harmonic transition-state theory on optB88-vdW//rev-vdW-DF2 gives the reaction RuO(EtCp)* → Ru(EtCp)* + O* on Ru(10-11) (remark: the same calculation in rev-vdW-DF2 missed its lab check on barriers) a log10 of the rate constant of the forward reaction in s⁻¹ at 200 °C of 11.1, a log10 of the rate constant of the forward reaction in s⁻¹ at 300 °C of 11.4, a log10 of the rate constant of the forward reaction in s⁻¹ at 400 °C of 11.6 and a log10 of the reverse rate constant in s⁻¹ at 300 °C, per site at unit coverages of 6.6.
r2SCAN+rVV10 gives the reaction Mo(NMe2)4 → Mo(NMe2)3* + NMe2* (with further changes of bonds; Mo(NMe2)4 = tetrakis(dimethylamido)molybdenum) on hydroxylated m-ZrO₂(1̄11) with 4.5 bridging OH/nm² (lateral cell area: 1.33 nm²) (remark: its electronic state is in doubt) a Mo–O separation at the saddle point for the bond that forms of 2.12 Å, a N–Zr separation at the saddle point for the bond that forms of 2.35 Å, a Mo–N separation at the saddle point for the bond that breaks of 3.00 Å and a TS imaginary frequency (lower bound) of 103 1/cm.
r2SCAN+rVV10 on rev-vdW-DF2 geometries gives an ordered monolayer of the phosphonic acid C4H11O3P (R-PO(OH)2 → RPO3H* + H*, R = butyl, H* on a surface anion) on bare wurtzite ZnO(10-10) (remark: not checked against measurements; a small difference, which magnifies errors; at one density or more, a proton has passed between the heads, so the equation gives their average form) a differential reaction energy per molecule from 2.98 to 3.98 molecules/nm² (negative = favorable) of -2.2 eV.
binary-encounter-Bethe (BEB) theory on Hartree-Fock orbitals with an ωB97M-V threshold predicts that gaseous HfF4(NH3) (name: amminetetrafluorohafnium) (remark: not checked against measurements; Hartree-Fock's electronic state may differ from DFT's) has a total electron-impact ionization cross section at 15 eV of 0.105 Å², a total electron-impact ionization cross section at 20 eV of 1.07 Å², a total electron-impact ionization cross section at 30 eV of 4.07 Å², a total electron-impact ionization cross section at 50 eV of 7.31 Å², a total electron-impact ionization cross section at 70 eV of 8.77 Å² and a total electron-impact ionization cross section at 100 eV of 9.47 Å².
ωB97M-V//ωB97X-D3(BJ) gives gaseous GeMe2(Me-amd) (name: (N,N'-dimethylacetamidinato)dimethylgermanium) (remark: not checked against measurements) an EA (adiabatic) of 1.73 eV.
transition-state theory on HSE06-D3(BJ)//r2SCAN+rVV10 gives tetrakis(dimethylamido)hafnium adsorbed on a full inhibitor layer of trichloro(propyl)silane (bound by Si(nPr)Cl3 + H* → SiC3H7Cl2* + HCl; 2.5 per nm²) on amorphous HfO₂ film surface with an areal OH density of 6.7/nm² (in-plane cell area 1.19 nm², pressure of the gas 10 Pa) (remark: not checked against measurements; one patch of a glass that a learned potential made; with estimated vibrations) a lg θeq for molecular adsorption at 250 °C, with no reactions considered of -7.1.
ωB97M-V/SMD//B3LYP-D4 with no outer waters and a literature proton hydration energy gives the dissociation of aqueous [Fe(NH₂OH)(H₂O)₅]²⁺ into [Fe(NH₂OH)(OH)(H₂O)₄]⁺ and H⁺ (ligand, in any protonation state: hydroxylamine) (remark: this method missed its lab check; the method's mean absolute error on like measurements is 4.1 log units) an acid ionization constant (pK_a) at 25 °C of 4.4 and a standard free energy of reaction (ΔG°_r, 25 °C) of 24.9 kJ mol⁻¹.
rev-vdW-DF2 predicts that MoCl₄ on B-precovered Mo(110) (23.2 B/nm²) (simulation cell of 1.12 nm² in the surface plane) (remark: an adsorbed state may be short-lived) has a net atoms-in-molecules (AIM) charge of the adsorbate of -0.50 e, a change in surface work function after adsorption of 0.43 eV and a highest-frequency harmonic mode of the adsorbate of 355 1/cm.
PBEsol on r2SCAN geometries gives a Si dopant on a N site (SiN) in NNb (P6̄m2) (remark: not checked against measurements) a dissolution energy of Si with bulk Si and N₂ as reference states of 5.65 eV.
HSE gives Ag₂InMg (Fm3̄m) (after r2SCAN structural relaxation) (remark: the lattice has imaginary phonons at 295 K in one or more functionals) a product of bulk resistivity and electron mean free path, ρ₀λ, for constant mean free path of 12.2 ×10⁻¹⁶ Ω m².
r2SCAN+rVV10 predicts that AlMe2Cl adsorbed on amorphous SiO2 with 2.1 OSiMe3 and 2.1 OH per nm² (coverage 0.69 × 10¹⁴ cm⁻², molecular state) (remark: distant slab atoms move, so it may depend on the cell's size; one small patch, and a learned potential made the glass; the surface is metastable, as it has a lower form) has a net QTAIM charge of the adsorbate of 0.02 e and a vacuum level shift upon adsorption of 0.36 eV.
ωB97M-V//ωB97X-D3(BJ) gives gaseous Ru(O2CH)3 (name: tris(formato)ruthenium) a Ru 4d contribution to the orbital from which the electron is removed in vertical ionisation of 88 %, an O 2p contribution to the orbital from which the electron is removed in vertical ionisation of 7 %, a C 2p contribution to the orbital from which the electron is removed in vertical ionisation of 5 % and a root-mean-square orbital radius r_rms of the electron removed by vertical ionization of 1.2 Å.